Computed values

| crystal | space group | case | method | remark | result |
|---|---|---|---|---|---|
| Cs2ZrBr5I | I4mm | - | PET-MAD-S 1.6 (machine-learned potential) | without LO-TO splitting | highest zone-center phonon frequency 224 cm-1 |
| AuMo | Pmmn, no. 59 | fixed TaAu cell | GGA-PBEsol | - | density of states within about 0.2 eV of the Fermi level 0.817 states/eV per atom; Drude plasma energy (mean over directions) 4.825 eV; resistivity times mean free path, ρλ (mean over directions) 10.05 10⁻¹⁶ Ω m² |
| RbFeTe2 | C2/c | - | GGA-PBEsol | - | shear modulus (Hill average) 7.16 GPa; Young's modulus (Hill average) 18.77 GPa; highest zone-centre vibration of the computed cell 254.2 cm⁻¹; largest spin moment on one atom 2.788 μB; Poisson's ratio (Hill average) 0.311; longitudinal speed of sound in a polycrystal 2.281 km/s |
| TiAg4Te4 | I-42m, no. 121 | - | HISS+SOC | - | mean electron effective mass 0.84 m_e |
| CuYS2 | P3m1, no. 156 | - | r2SCAN meta-GGA | - | theoretical band gap 1.58 eV |
| iron selenide (FeSe) | P63/mmc, no. 194 | - | GGA-PBEsol | - | density of states within about 0.2 eV of the Fermi level 1.046 states/eV per atom; mean Fermi velocity 2.807 10⁵ m/s; spin polarisation near the Fermi level -29.56 %; largest spin moment on one atom 1.678 μB |
| MgRbH2F | P4/mmm, no. 123 | - | AFQMC | - | cohesive energy 3.004 eV/atom |
| Al2CO | R-3m | - | HSE06 hybrid DFT | doubtful: it includes the strain energy of another functional's geometry | energy relative to the P-4m2 structure -20.87 meV/atom |
| Al4NP2Sb | P-4m2, no. 115 | - | r2SCAN meta-GGA | - | formation energy -0.54 eV/atom |
| TlGaCl2F4 | C2/m | - | TASK | - | theoretical band gap 2.25 eV |
| Ca3ZnO4 | I4/mmm | - | r2SCAN meta-GGA | - | formation energy -2.74 eV/atom |
| GaV | Cmcm, no. 63 | biaxial ε∥ = -0.75%, (001) plane | r2SCAN meta-GGA | - | lowest optical phonon at the zone centre (negative if imaginary) 26.11 cm⁻¹ |